Calculated properties

CCSD(T)//ωB97X-D3(BJ) gives the gas-phase dissociative electron attachment e⁻ + Hdmamp → (CH3)2NCH2C(CH3)2⁻ + OH (parent molecule: 1-dimethylamino-2-methyl-2-propanol) (remark: not checked against measurements) a thermochemical threshold at 0 K of 3.87 eV.
HSE predicts that Pt_i in 4H-SiC (4H polytype, charge +1, spin 1/2, about C1 symmetry, nucleus: Si with 3 C at 1.79 to 2.03 Å and 1 Pt at 2.14 Å, 2.95 Å from the atom with the most spin) has a net unpaired spin inside the atomic Voronoi polyhedron of 0.009 electrons, a s contribution to the site's PAW-sphere spin magnetisation of 0.004 electrons and a local p-channel spin population (PAW-sphere projection) of 0.003 electrons.
HSE gives the (Li_Ga–Fe_Ga) defect complex in monoclinic Ga2O3 (ground-state structure at each charge state q) (remark: the supercell may bias an open shell's anisotropy; not checked against measurements) a sensitivity of the defect formation energy to biaxial tensile strain in the (001) plane, charge state -1, electron chemical potential at the VBM of 22 meV/% and a strain sensitivity of the charged-state formation energy at the VBM, q = -1, uniaxial tensile stress along [100], signed per unit tensile strain of -8 meV/%.
ωB97X-D3(BJ) gives the product complex of the gas-phase protolysis NiCl2 + HBr → NiBrCl + HCl (triplet) an entropy minus the summed entropies of the isolated reactants, all at 1 bar and 298 K of -104.4 J/(mol K), a Hirshfeld partial charge summed over the first reactant's atoms of 0.11 e and a N_α − N_β on the first reactant fragment of 1.88.
HSE06 ΔSCF on r²SCAN geometries predicts that an O atom (of a hydroxyl; neighbours In at 2.21 Å (which has 5 O), In at 2.24 Å (6 O), In at 2.25 Å (6 O); H at 0.970 Å; 0.97 Å from the defect) at an O vacancy holding two H (charge +2; as one H on metal and a hydroxyl; the missing O was bonded to 3 In and 1 Ga; nearest metals In at 2.1 Å, Ga at 2.2 Å, In at 2.2 Å, In at 2.5 Å and In at 3.4 Å) in amorphous indium gallium oxide with an atomic In:Ga ratio of 3:1 (remark: a learned potential made the glass; without the cell's charged background, about 0.2 eV higher per unit of positive charge) has an O 1s XPS binding energy shift vs. the mean over O atoms in the defect-free film of 2.23 eV.
HSE06+D3(BJ) predicts that an O dangling bond (backed by two Hf) with Cl in place of the O near the interface of amorphous HfO2 on monolayer MoS2 (1.2 angstroms inside the HfO2 (amorphous) from interface 2) (remark: one site in one model; shallow levels aren't counted) has a stable charge state across the band gap of monolayer MoS2 of 0.00 e.
r²SCAN gives an In atom (bonded to 5 O at 2.08 to 2.26 Å) in amorphous indium zinc oxide with an atomic In:Zn ratio of 1:1 (defect-free, melt-quenched sample 6) (remark: such values missed their lab check, which had only other elements; a learned potential made the glass; the sign means little, as η is near 1) an indium-115 quadrupolar coupling C_Q of -140 MHz and a quadrupolar asymmetry of 0.95.
r²SCAN with a full core hole predicts that an O atom (neighbours Ga at 1.80 Å (which has 4 O), In at 2.09 Å (5 O), In at 2.25 Å (6 O)) in a-InGaZnO (In:Ga:Zn = 1:2:1) (no defects, quench #7, broadening = 1 eV, energy calibrated to expt. ZnO peak) (remark: such values missed their lab check; a learned potential made the glass) has an oxygen K-edge photoabsorption onset (defined by σ reaching 0.25 Mb) of 531.86 eV, a normalized first moment of the O K-edge XAS spectrum over 528–548 eV of 538.08 eV, a photon energy of the 1st of 3 absorption maxima at the oxygen K edge of 533.2 eV, a photon energy of O K-edge absorption peak 2 of 3 of 536.2 eV and an energy of the 3rd of 3 absorption maxima at the oxygen K edge of 543.8 eV.
r²SCAN gives Mo_Rh in RhSi (Pnma) (Δμ_i ≤ 0 and vacancy E_f ≥ 0 as the only bounds on the rich limits, no limits from other compounds) (remark: not checked against measurements) a defect formation energy of dissolved Mo, Rh-rich chemical potentials, bulk Mo reference of 1.99 eV and a defect formation energy of dissolved Mo, Si-rich chemical potentials, bulk Mo reference of 0.30 eV.
RPBE predicts that Sb in hcp Ru at the symmetric tilt grain boundary with boundary plane (10-11) and rotation axis [1-210] (solute coverage of one atom per 0.66 nm²) (remark: the same calculation in r2SCAN missed its lab check) has a ΔE_seg for the most stable segregation site, bulk Ru substitutional reference (negative = attractive) of -0.29 eV.
r²SCAN+rVV10 gives the reaction In* + 3 F* + 2 CH3COOH(g) → In vacancy + InF(CH3COO)2(g) + 2 HF(g) at a top In atom (originally bonded to 3 O and 3 F) on bixbyite-structure In2O3(111) fluorinated to 3.4 F per nm² (1.78 nm² supercell) (remark: this method missed its lab check on which materials etch) an overall reaction energy per removed atom of 5.44 eV.
ωB97M-V/SMD//B3LYP-D4 predicts that the third transition state in the aqueous cleavage of the Hf-O bond of HfF3-OSi(OH)3 (a cluster model of a silicate of Hf) by F⁻ (3 further explicit waters, etchant at 1 mol/L, a path on which the metal first binds the new group; at this point: Hf-O breaks) has a Wiberg index of the scissile Hf–O bond to the leaving group of 0.12, a partial charge on the central Hf from IAO population analysis of 1.84 e and an IAO partial charge of the leaving oxygen atom of -0.89 e.
PBEsol on HSE06 geometries predicts that S_O in wurtzite ZnO (P63mc) (charge +1, spin 1/2, about C1 symmetry, nucleus: Zn with 3 O at 1.95 to 1.96 Å and 1 S at 2.27 Å, 2.27 Å from the atom with the most spin) (remark: this charge is never the stable one; not fully relaxed; probably depends on the cell's size; sensitive to the k-mesh) has a ⁶⁷Zn quadrupolar coupling constant C_Q of 12.1 MHz and a net unpaired spin inside the atomic Voronoi polyhedron of 0.006 electrons.
DD-PBE0 on HSE06 geometries predicts that the (Ge_Al–Ca_Al) defect complex in wurtzite AlN (charge -1, spin 1/2, about C1 symmetry, nucleus: Al with 4 N at 1.88 to 1.90 Å, 5.15 Å from the atom with the most spin) (remark: this charge is never the stable one) has a ²⁷Al quadrupolar coupling constant of 1.89 MHz and a net unpaired spin inside the atomic Voronoi polyhedron of 0.004 electrons.
r²SCAN gives an extra Ti atom in amorphous HfAl2O5 (charge +4, mean over cells) (remark: a learned potential made the glass) a Bader charge of titanium (Ti) at the saddle point of the diffusion hop of 2.28 e, a M_tot at the migration TS of 0.0 Bohr magnetons, a nearest-neighbour distance of Ti at the migration saddle point of 1.77 Å and a strain energy of the glass at the transition state of migration of 11.04 eV.
r²SCAN predicts that Cu_Ti in tetragonal TiBaO3 (P4mm) (remark: the perfect host is probably unstable at 0 K) has a minimum Cu–O interatomic distance in charge state 0 of 1.93 Å and an off-center displacement of Cu (charge state 0) of 0.05 Å.
r²SCAN on r²SCAN+rVV10 geometries predicts that 2H-MoTe2 (P63/mmc) substitutionally doped with tungsten to 5.4×10²⁰ cm⁻³ (4.17% of the molybdenum sites) (periodically doped bulk layered solid, neutral dopants, cell held at the pristine r2SCAN+rVV10 size and shape, no spin-orbit interaction) (remark: not checked against measurements) has a doping-induced valence band edge shift (aligned at the host cores) of -0.001 eV, an unfolded spectral weight of the valence band maximum of 100 %, a W contribution to the valence band maximum of 2.2 %, a host-core-aligned shift of the conduction band minimum (CBM) with doping of 0.004 eV, a CBM spectral weight of 99 % and a W character of the CBM of 1.7 %.
r²SCAN on HSE06 geometries predicts that the (O_i–Ge_Zr) defect complex in monoclinic ZrO2 (P21/c) (charge +1, spin 1/2, about C1 symmetry, nucleus: O with 4 Zr at 2.14 to 2.28 Å, 2.79 Å from the atom with the most spin) (remark: in a test radical the isotropic part was over 25% off the all-electron value) has a ¹⁷O isotropic hyperfine coupling constant of -5.70 MHz and an A_dip(¹⁷O) (A∥ = A_iso + 2A_dip) of -3.62 MHz.
TASK gives N_O point defect close to the interface of amorphous Al2O3 on amorphous In3GaZn2O8 (0.1 angstroms inside the In3GaZn2O8 (amorphous) from interface 1) (remark: one site in one model; a metastable level in HSE06; the glass itself may hold the carrier; the same calculation in HSE06 missed its lab check) a +1/0 trap level above the valence band edge of amorphous In3GaZn2O8 of 0.40 eV and a 0/-1 trap level above the valence band edge of amorphous In3GaZn2O8 of 0.70 eV.
r²SCAN+rVV10 on r²SCAN geometries predicts that cleavage fracture on (110) planes in HfSi2 (Cmcm) (C49 structure, axes c < a < b, cut between atomic planes 0.70 Å apart, with Si outermost on both sides, reconstructed in a cell of 3.64 × 15.05 Å) (remark: not checked against measurements; r2SCAN probably overstates the clean faces' magnetism; may depend on the slab's thickness; the slab may have begun to change phase, so it may depend on the thickness) has a relaxed cleavage energy (sum over both faces, most stable structure found in r2SCAN) of 4.12 J/m2.
r²SCAN molecular dynamics predicts that the recoil ejection of Hf from the surface of hydroxylated monoclinic HfO2(-111), with 2.3 terminal OH and 2.3 bridging OH per nm², then modified (OH replaced by Br: 0.8 per nm²) (kick along the outward normal to the Hf atom, which has 6 Hf-O and 1 Hf-Br bonds to the surface and lies 2.12 Å below the highest atom, 1.31 nm² cell at 0 K, one trajectory after a recoil of 22.12 eV, the departing fragment being the kicked atoms with any ligands that hung on them, less any that have broken away) has a μ of the departing fragment within its integration spheres at 11.8 fs of 0.00 Bohr magnetons, a μ of the departing fragment within its integration spheres at 22.3 fs of 0.00 Bohr magnetons, a μ of the departing fragment within its integration spheres at 34.3 fs of 0.00 Bohr magnetons, a μ of the departing fragment within its integration spheres at 49.3 fs of 0.00 Bohr magnetons, a μ of the departing fragment within its integration spheres at 67.3 fs of 0.00 Bohr magnetons and a μ of the departing fragment within its integration spheres at 94.3 fs of 0.00 Bohr magnetons.
harmonic transition-state theory on optB88-vdW//rev-vdW-DF2 gives the breakup of surface-bound Ir(CH2CHCH2)(CO)3 into adsorbed Ir(CO)3 and CH2CHCH2 fragments on the (211) face of iridium already carrying 7.7 NH per square nanometer (supercell area of 1.82 nm²) (remark: the same calculation in rev-vdW-DF2 missed its lab check on clean surfaces' barriers; an adsorbed state may be short-lived; it may split as it lands; the barrier may be far too high, as the path may not begin at the reactant's lowest pose; may be too fast, as any rise to the separated fragments isn't counted) a 200 °C forward rate constant, log10(k/s⁻¹) of 0.4, a 300 °C forward rate constant, log10(k/s⁻¹) of 2.5 and a 400 °C forward rate constant, log10(k/s⁻¹) of 4.0.
ωB97X-D3(BJ) gives the gas-phase ligand-exchange reaction ZrHCl3 + BH3 → ZrH2Cl2 + BH2Cl a change in entropy from reactants to products at 298 K and 1 bar of 18.3 J/(mol K) and a ZPE contribution to the enthalpy of reaction of -1.7 kJ mol⁻¹.
LAK on r²SCAN geometries gives an O atom (bonded to 1 In, 1 Ga and 1 Zn; 2.85 Å from the defect) at an O vacancy (charge 0; the missing O was bonded to 1 In, 1 Ga and 1 Zn; nearest metals Ga at 1.6 Å, Zn at 1.6 Å, In at 1.9 Å, Ga at 3.5 Å and Ga at 3.6 Å) in amorphous InGaZnO4 (cooled at 3 K/ps) (remark: such values missed their lab check; a learned potential made the glass) a nuclear quadrupole coupling constant C_Q of ¹⁷O of 4.85 MHz.
LAK on r²SCAN geometries predicts that an O atom (bonded to 2 In and 1 Zn; to 2 In and 2 Zn without the defect; 3.78 Å from the defect) at interstitial H (charge +1; as a hydroxyl; nearest metals Ga at 2.3 Å, Zn at 2.4 Å, Zn at 2.4 Å, Ga at 2.7 Å and Zn at 2.7 Å) in amorphous In-Ga-Zn oxide (In:Ga:Zn = 1:3:2) (remark: such values missed their lab check; a learned potential made the glass) has a nuclear quadrupole coupling constant C_Q of ¹⁷O of 3.84 MHz.
HSE06 on r²SCAN geometries gives an In atom (bonded to 5 O at 2.04 to 2.12 Å) in a-InGaZnO (In:Ga:Zn = 2:1:2) (defect-free, melt-quenched sample 6) (remark: such values missed their lab check, which had only other elements; a learned potential made the glass) an indium-115 quadrupolar coupling C_Q of 243 MHz.
PBEsol ΔSCF on HSE06 geometries gives a Ge atom (bonded to 3 Si at 2.41 to 2.53 Å and 1 Ge at 2.43 Å; 3.6 Å from the defect's centre; 6.5 Å into the Si0.75Ge0.25 from the other interface) at a Si vacancy (charge 0; 8.9 Å into the Si0.75Ge0.25 from the interface) in a stack of SiO2-capped Si0.75Ge0.25(001) pseudomorphically strained to silicon (remark: atoms' shifts narrowly missed their lab check; one small model of the interface; the alloy is an ordered stand-in) a Ge 2p chemical shift relative to the same atom in the absence of the defect of -0.03 eV, an initial-state term of ΔE_B(Ge 2p) relative to the same atom in the defect-free model of 0.04 eV and a screening part of the defect-induced Ge 2p core-level shift (same atom, with vs. without the defect) of -0.07 eV.
r²SCAN on HSE06 geometries predicts that Mn on Ga's site next to P on N's site in wurtzite GaN (P63mc) (charge +2, spin 1, about C3v symmetry, nucleus: Mn with 3 N at 1.80 Å and 1 P at 2.16 Å, part of the defect and with the most spin) has a net unpaired spin inside the atomic Voronoi polyhedron of 2.046 electrons.
DD-r²SCAN predicts that Sc_Al in α-Al2O3 (R-3c) (ground-state structure at each charge state q) (remark: not checked against measurements) has a defect relaxation volume in charge state -1 at E_F = E_VBM of 10.7 Å3 and a relaxation volume in charge state -1 with the Fermi level at the conduction band minimum of 2.6 Å3.
r²SCAN predicts that O interstitial in amorphous In-Zn-O (In:Zn = 1:3) (charge -2, as an oxide ion, with O bonded to Zn at 1.95 Å, Zn at 1.98 Å, In at 2.16 Å) (remark: a learned potential made the glass) has a highest harmonic LVM wavenumber of the defect in a rigid host of 502 cm^-1 and an AIM charge q(O) of that atom of -1.30 e.
ωB97X-D3(BJ) predicts that gaseous Zr(GeH3)Cl3⁺ (doublet, rearranged, cation of: trichloro(germyl)zirconium) has a stockholder (Hirshfeld) charge on Zr of 0.70 e, a partial charge per Cl atom (Hirshfeld) of -0.06 e, a Zr Hirshfeld spin population of 0.18 and an integrated spin density on each Cl atom (Hirshfeld partitioning) of 0.02.
PBEsol on HSE06 geometries gives the (In_Si–Au_Si) defect complex in c-Si (charge 0, spin 1, about C3v symmetry, nucleus: Si with 4 Si at 2.35 to 2.36 Å, 7.73 Å from the atom with the most spin, mean of 6 alike) (remark: the ground state is unsure) a net unpaired spin inside the atomic Voronoi polyhedron of 0.013 electrons.